{"compound": "m-ZrO2", "system": "pair made of substitutional Al on the Zr site and substitutional Sc on the Zr site, charge -1, spin 1/2, about C1 symmetry, nucleus: Zr with 7 O at 2.05 to 2.30 Å, 4.76 Å from the atom with the most spin", "method": "r²SCAN on HSE06 geometries", "remark": "this charge is never the stable one", "quadrupolar coupling constant of ⁹¹Zr [MHz]": -27.9, "Voronoi spin population of the atom [electrons]": 0.001}